First-principles data

Compound	Symmetry	Case	Method	Remark	Result
Ni	Fm-3m	(001) surface, 19.3 Å film	DFT-PBE	-	electronic density of states near the Fermi level (within about 0.2 eV) 1.728 states/eV per atom; near-E_F spin polarization -80.59 %; maximum local spin moment 0.721 μ_B
intermetallic TiNi2Al3(10-10) surface	#164	slab thickness = 4.8 Å	MEAM (force field)	-	surface energy σ 1.40 J/m2
GaAlN2	P3m1	-	PBE0@PBE	-	calculated smallest valence-to-conduction band gap at the same k-point 4.540 eV
In3GaSe4 (indium gallium selenide)	#11	freestanding sheet, thickness of 2 layers	PBE+D3(BJ)	-	electron affinity χ 4.49 eV
HfZrO4 (hafnium zirconium oxide)	#11	(0 1 0) face, slab thickness = 5.4 Å	DFT (LDA)	-	calculated energy gap 2.93 eV
RbLiCu2Te2 (rubidium lithium copper telluride)	#164	neutral Va_Cu defect, supercell of 24 atoms	PBE+D3(BJ)	-	calculated largest E_g near the Fermi energy 0.789 eV; calculated energy of the lowest unoccupied state relative to the highest occupied state 0.000 eV
MgZnO2 (magnesium zinc oxide)	#166	(11-20) face, slab thickness = 7.5 Å	DFT-PBE	-	electron affinity χ 3.43 eV
InGa2PAs2	#119	-	PET-OMat-S (machine-learned potential)	-	formation energy -0.29 eV/atom
SnAlInGeO6	#146	-	DFT-PBE	-	formation energy -1.68 eV/atom
Ta2B (tantalum boride)	#60	(0 0 1) face, slab thickness = 11.3 Å	DFT-PBEsol	-	surface energy σ 3.16 J/m2
TaNbB2 (tantalum niobium boride)	#38	-	DFT-PBEsol	without LO-TO splitting	maximum zone-center phonon frequency (no LO-TO splitting) 623 cm-1
Mg2Zn2SnSiO8	#44	-	DFT-r2SCAN	-	mean atomic volume 10.5 Å³/atom
Rb2MnTe2 (rubidium manganese telluride)	#15	neutral Va_Mn defect, supercell of 30 atoms	RPBE	-	cell spin magnetic moment 23 μ_B; maximum local spin moment 4.299 μ_B
NiSi2 (nickel silicide)	#225	(1 1 0) face, slab thickness = 7.7 Å	DFT-PBE	-	nearest-neighbor distance averaged over all atoms 2.338 Å; film thickness (nucleus to nucleus) 5.765 Å; shortest nearest-neighbor distance 2.298 Å
BN	-	freestanding sheet	DFT-PBEsol	-	E_vac − E_VBM 5.89 eV
Sc4InN5 (scandium indium nitride)	#139	(1 1 0) face, slab thickness = 9.1 Å	DFT-PBE	-	surface energy σ 1.03 J/m2